| formula | space group | functional | result |
|---|---|---|---|
| C8H12ClN3O3S | P21 | r²SCAN+rVV10 | conduction-band effective mass 4.50 m0 |
| Pt2B | Fm-3m | r2SCAN meta-GGA | Pt 5d partial density of states at the Fermi level per eV per Pt atom 0.23; B 2p partial density of states at the Fermi level per eV per B atom 0.13 |
| Mg6ZnMnO8 | P4/mmm | r²SCAN+U shifted to the HSE06 gap | long-wavelength index of refraction 1.79; electronic contribution to the dielectric constant 3.21; 589 nm refractive index 1.82; zero-frequency electronic birefringence Δn(0) 0.017; birefringence at a wavelength of 589 nm 0.020; V-number 46 |
| PuRhPbO6 | P-31c | r2SCAN meta-GGA | calculated Eg (direct) 0.82 eV; bandgap calculated with spin–orbit coupling (SOC) 0.63 eV |